DFT results

DFT-HSE06 gives CsZnCmS$_3$ [Cmcm] a calculated E$_g$ of 3.6 eV.